| formula | symmetry | method | result |
|---|---|---|---|
| orthorhombic Y3PdPt2InSn2 | Amm2 | r²SCAN | average volume of yttrium atoms by Bader partitioning 15.2 Å3; average volume of palladium atoms by Bader partitioning 21.8 Å3; average volume of platinum atoms by Bader partitioning 28.5 Å3; average volume of indium atoms by Bader partitioning 22.2 Å3; average volume of tin atoms by Bader partitioning 23.8 Å3 |
| hexagonal Dy3CoGaS7 | P63 | r²SCAN | electron density-of-states effective mass 4.2 m₀; effective density of states at the conduction band edge at room temperature 2.2e+20 cm⁻³; energy difference from the first conduction band to the next with the same spin 0.49 eV; hole mass 4.9 m₀; valence-band density-of-states effective mass 4.4 m₀; valence-band effective DOS at room temperature 2.3e+20 cm⁻³ |
| monoclinic Ag8Zn3Al2 | C2/m | r²SCAN | L* value 86; a* coordinate in CIELAB color space 1; CIE b* 2; C*ab 2 |
| trigonal Rb3CdMn2Cl9 | P-3m1 | r2SCAN+U+rVV10 | Mn–Cl nearest-neighbor distance 2.51 Å; Cd–Cl nearest-neighbor distance 2.59 Å; Rb–Cl nearest-neighbor distance 3.58 Å |
| orthorhombic Mg6PdPt5 | Cmmm | r²SCAN | width of the photon-energy range with hyperbolic dispersion 0.00 eV; mean ε2 over 800–2500 nm (interband only, no Drude term) 22 |
| tetragonal NiPdGa | P4/nmm | r²SCAN | average net Bader charge per Ni atom -0.14 e; average net Bader charge per Pd atom -0.34 e; average net Bader charge per Ga atom 0.48 e |
| tetragonal CoNi4Cu | P4/mmm | r²SCAN | ρλ along the worst axis 7.03 ×10⁻¹⁶ Ω m²; current spin polarization 46 % |
| Mn8O13F3 | P1 | r2SCAN+U | ΔEf -1.99 eV/atom |